Calculated properties

compound; system; functional; number of gauche dihedrals in the tail chains [per cell]; average number of bonds to the surface [per molecule]; mean bond length between adsorbate O and surface Ti [angstrom]
bare anatase TiO2(101); ordered monolayer of the phosphonic acid C10H6F17O3P (R-PO(OH)2 → RPO3H* + H*, R = 1H,1H,2H,2H-perfluorodecyl, H* on a surface anion), 2.58 molecules per nm², 1 per cell; rev-vdW-DF2; 0; 2; 2.04